Calculated properties

PBEsol (partly with r2SCAN force constants) + T-matrix and Boltzmann transport predicts that C-site Cd in 4H-silicon carbide (4H structure, hexagonal C lattice site, charge-neutral, spin moment 2 μ_B, orientation-averaged) (remark: the same calculation in r2SCAN missed its lab check; leaves out scattering by the defect's spin or reorientation; from a small supercell, whose images affect the defect strongly) has a critical defect concentration for a 10% drop in κ_L at 300 K of 1.6e+18 cm⁻³ and a critical defect concentration for a 50% drop in κ_L at 300 K of 2.5e+19 cm⁻³.
HSE06 (partly with r2SCAN force constants) + T-matrix and Boltzmann transport predicts that In-site Au in indium gallium zinc oxide (ZnInGaO₄) (R3m) (direction-averaged, ordered cell, neutral charge state) (remark: the same calculation in r2SCAN missed its lab check; the real, disordered material conducts heat much less well) has a critical defect concentration for a 10% drop in κ_L at 300 K of 6.2e+19 cm⁻³.
HSE06 (partly with r2SCAN force constants) + T-matrix and Boltzmann transport predicts that In-site Au in cubic indium oxide (neutral defect on the S₆ indium site) (remark: the same calculation in r2SCAN missed its lab check) has a critical defect concentration for a 10% drop in κ_L at 300 K of 9.2e+19 cm⁻³.